Simulation summary

Crystal	Symmetry	Case	Method	Remark	Result
m-hafnium oxide	-	Si_{Hf}–V_{Hf} center, lowest-energy configuration for each charge state	HSE06	the supercell may bias an open shell's anisotropy; not checked against measurements	lowest of the three principal elastic dipole components, charge -3, Fermi level pinned to the VBM (positive = lattice dilation) 3.2 eV; middle of the three eigenvalues of the elastic dipole P, charge state q = -3, Fermi level pinned at the VBM, P > 0 for expansion 3.8 eV; P1 in the -3 charge state for EF = Ev (elastic dipole principal values ordered P1 ≥ P2 ≥ P3, positive for dilatation of the crystal) 17.1 eV
IGZO	P2/m	Mn_{Ga}, cation-ordered supercell, global-minimum configuration found per charge state	HSE06	the supercell may bias an open shell's anisotropy; not checked against measurements	lowest of the three principal elastic dipole components, charge -1, Fermi level pinned to the VBM (positive = lattice dilation) 3.1 eV; middle of the three eigenvalues of the elastic dipole P, charge state q = -1, Fermi level pinned at the VBM, P > 0 for expansion 6.2 eV; P1 in the -1 charge state for EF = Ev (elastic dipole principal values ordered P1 ≥ P2 ≥ P3, positive for dilatation of the crystal) 9.7 eV
gallium nitride	-	Ptᵢ, lowest-energy configuration for each charge state	r2SCAN	not checked against measurements	lowest of the three principal elastic dipole components, charge +2, Fermi level pinned to the VBM (positive = lattice dilation) 25.9 eV; middle of the three eigenvalues of the elastic dipole P, charge state q = +2, Fermi level pinned at the VBM, P > 0 for expansion 28.8 eV; P1 in the +2 charge state for EF = Ev (elastic dipole principal values ordered P1 ≥ P2 ≥ P3, positive for dilatation of the crystal) 32.3 eV
aluminum nitride	-	Co_{Al}, lowest-energy configuration for each charge state	HSE06	not checked against measurements	lowest of the three principal elastic dipole components, charge +1, Fermi level pinned to the VBM (positive = lattice dilation) -1.8 eV; middle of the three eigenvalues of the elastic dipole P, charge state q = +1, Fermi level pinned at the VBM, P > 0 for expansion -1.8 eV; P1 in the +1 charge state for EF = Ev (elastic dipole principal values ordered P1 ≥ P2 ≥ P3, positive for dilatation of the crystal) 7.1 eV
silicon	-	Al_{Si}–In_{Si} center, lowest-energy configuration for each charge state	r2SCAN	-	lowest eigenvalue of the elastic dipole tensor in charge state 0 (positive for lattice expansion) 0.5 eV; middle principal value of the elastic dipole tensor Pij at q = 0 (positive = expands the crystal) 15.2 eV; elastic dipole tensor, max. principal value (q = 0, > 0 for expansion) 15.2 eV
monoclinic gallium oxide	-	Mg_{Ga}–V_{O} center, lowest-energy configuration for each charge state	r2SCAN	not checked against measurements	lowest of the three principal elastic dipole components, charge +1, Fermi level pinned to the VBM (positive = lattice dilation) 4.4 eV; middle of the three eigenvalues of the elastic dipole P, charge state q = +1, Fermi level pinned at the VBM, P > 0 for expansion 8.7 eV; P1 in the +1 charge state for EF = Ev (elastic dipole principal values ordered P1 ≥ P2 ≥ P3, positive for dilatation of the crystal) 11.2 eV
α-Al2O3	R-3c	C on O's site next to interstitial H, in its lowest form at each charge	DD-r²SCAN	not checked against measurements	lowest of the three principal elastic dipole components, charge +1, Fermi level pinned to the VBM (positive = lattice dilation) 3.6 eV; middle of the three eigenvalues of the elastic dipole P, charge state q = +1, Fermi level pinned at the VBM, P > 0 for expansion 8.4 eV; P1 in the +1 charge state for EF = Ev (elastic dipole principal values ordered P1 ≥ P2 ≥ P3, positive for dilatation of the crystal) 24.5 eV
monoclinic ZrO2	P21/c	F on O's site next to interstitial H, in its lowest form at each charge	HSE06	not checked against measurements	lowest eigenvalue of the elastic dipole tensor in charge state 0 (positive for lattice expansion) -1.8 eV; middle principal value of the elastic dipole tensor Pij at q = 0 (positive = expands the crystal) 0.9 eV; elastic dipole tensor, max. principal value (q = 0, > 0 for expansion) 6.2 eV
wurtzite ZnO	P63mc	interstitial He, in the lowest form on its migration path	HSE06	not checked against measurements	lowest eigenvalue of the elastic dipole tensor in charge state 0 (positive for lattice expansion) 2.0 eV; middle principal value of the elastic dipole tensor Pij at q = 0 (positive = expands the crystal) 3.3 eV; elastic dipole tensor, max. principal value (q = 0, > 0 for expansion) 3.3 eV
4H-silicon carbide	P6₃mc	As_{Si}–O_{C} center, lowest-energy configuration for each charge state	HSE06	not checked against measurements	lowest of the three principal elastic dipole components, charge +2, Fermi level pinned to the VBM (positive = lattice dilation) -6.1 eV; middle of the three eigenvalues of the elastic dipole P, charge state q = +2, Fermi level pinned at the VBM, P > 0 for expansion 3.3 eV; P1 in the +2 charge state for EF = Ev (elastic dipole principal values ordered P1 ≥ P2 ≥ P3, positive for dilatation of the crystal) 17.0 eV
α-titanium	P6₃/mmc	In_{Ti}	RPBE	the same calculation in PBEsol missed its lab check	algebraically smallest eigenvalue of Pij, the elastic dipole tensor (positive if the crystal expands) 1.9 eV; median of the three elastic dipole tensor eigenvalues (positive when the crystal tends to expand) 1.9 eV; P1 (elastic dipole principal values ordered P1 ≥ P2 ≥ P3, positive for dilatation of the crystal) 4.6 eV
alpha-quartz silica	-	Sᵢ, in the lowest-lying minimum on its diffusion path	HSE06	a rival form or path lies close; not checked against measurements	lowest of the three principal elastic dipole components, charge -2, Fermi level pinned to the VBM (positive = lattice dilation) 2.5 eV; middle of the three eigenvalues of the elastic dipole P, charge state q = -2, Fermi level pinned at the VBM, P > 0 for expansion 7.0 eV; P1 in the -2 charge state for EF = Ev (elastic dipole principal values ordered P1 ≥ P2 ≥ P3, positive for dilatation of the crystal) 10.1 eV
zinc-blende Si₀.₅Ge₀.₅	F4̄3m	B_{Ge}–Oᵢ center, ordered alloy, lowest-energy configuration for each charge state	DD-r²SCAN	not checked against measurements	lowest of the three principal elastic dipole components, charge -1, Fermi level pinned to the VBM (positive = lattice dilation) -8.0 eV; middle of the three eigenvalues of the elastic dipole P, charge state q = -1, Fermi level pinned at the VBM, P > 0 for expansion -8.0 eV; P1 in the -1 charge state for EF = Ev (elastic dipole principal values ordered P1 ≥ P2 ≥ P3, positive for dilatation of the crystal) 8.5 eV
cubic diamond (carbon)	-	Mnᵢ, in the lowest-lying minimum on its diffusion path	HSE06	the same calculation in r2SCAN missed its lab check	lowest eigenvalue of the elastic dipole tensor in charge state 0 (positive for lattice expansion) 17.6 eV; middle principal value of the elastic dipole tensor Pij at q = 0 (positive = expands the crystal) 38.2 eV; elastic dipole tensor, max. principal value (q = 0, > 0 for expansion) 81.6 eV
beta-silicon nitride	-	Brᵢ, in the lowest-lying minimum on its diffusion path	HSE06	not checked against measurements	lowest of the three principal elastic dipole components, charge +1, Fermi level pinned to the VBM (positive = lattice dilation) 3.1 eV; middle of the three eigenvalues of the elastic dipole P, charge state q = +1, Fermi level pinned at the VBM, P > 0 for expansion 10.0 eV; P1 in the +1 charge state for EF = Ev (elastic dipole principal values ordered P1 ≥ P2 ≥ P3, positive for dilatation of the crystal) 19.5 eV
ruthenium	-	Sn_{Ru}	RPBE	the same calculation in PBEsol missed its lab check	algebraically smallest eigenvalue of Pij, the elastic dipole tensor (positive if the crystal expands) 10.2 eV; median of the three elastic dipole tensor eigenvalues (positive when the crystal tends to expand) 10.2 eV; P1 (elastic dipole principal values ordered P1 ≥ P2 ≥ P3, positive for dilatation of the crystal) 15.2 eV
cubic Y2O3	Ia-3	vacancy of O next to a vacancy of Y, in its lowest form at each charge	HSE06	not checked against measurements	lowest of the three principal elastic dipole components, charge -1, Fermi level pinned to the VBM (positive = lattice dilation) 0.2 eV; middle of the three eigenvalues of the elastic dipole P, charge state q = -1, Fermi level pinned at the VBM, P > 0 for expansion 9.8 eV; P1 in the -1 charge state for EF = Ev (elastic dipole principal values ordered P1 ≥ P2 ≥ P3, positive for dilatation of the crystal) 10.9 eV